Within hybrid DFT (HSE06), β-K2SO4-type dibarium silicate is found to have a calculated widest gap near the Fermi level of 6.465 eV and a calculated gap between filled and empty levels of 6.465 eV. O(F) (site 2 of 4) in Mg₃NiF₈ in #10 (12.5% O substitution) was studied in MS2 (remark: doubtful), where its calculated widest gap near the Fermi level equals 2.787 eV. La₂Ti₂SiO₉ in #12 was studied in hybrid DFT (HSE06), where its calculated widest gap near the Fermi level equals 4.181 eV and its calculated gap between filled and empty levels equals 4.181 eV. Within HSE06@PBE, Mg2SnSiN4 in Pc is found to have a calculated widest gap near the Fermi level of 3.557 eV and a calculated gap between filled and empty levels of 3.557 eV. β-germanium(IV) nitride was studied in HSE06@PBE, where its calculated widest gap near the Fermi level equals 3.641 eV and its calculated gap between filled and empty levels equals 3.641 eV. rock-salt PbTe in Fm-3m was studied in HSEsol, where its calculated widest gap near the Fermi level equals 1.176 eV and its calculated gap between filled and empty levels equals 1.176 eV. In experiments on it, the band gap is 0.3 eV (298 K). Within HSEsol, GaAlAs₂ in #156 is found to have a calculated widest gap near the Fermi level of 1.624 eV and a calculated gap between filled and empty levels of 1.624 eV. Sb(Se) (site 1 of 2) in InGa₃Se₂S₂ in #156 (1 in every 8 substituted) was studied in DFT (PBE), where its calculated widest gap near the Fermi level equals 0.313 eV and its calculated gap between filled and empty levels equals 0.000 eV.